Calculated properties

Compound	Space group	System	Theory	Remark	Binding energy (positive if they attract) [eV]
Ru	P63/mmc	interstitial H paired with Cu substituting for Ru, 4.27 Å pair in a 96-site cell, 1 host atom common to both first shells, H–Ru coordination number 6	PBEsol on rescaled r²SCAN geometries	not checked against measurements	-0.006
Mo	Im-3m	interstitial N paired with Ru substituting for Mo, 4.84 Å pair in a 108-site cell, 1 host atom common to both first shells, N–Mo coordination number 6	RPBE on rescaled r²SCAN geometries	not checked against measurements; the interaction reaches far, so further shells and periodic images may matter	0.178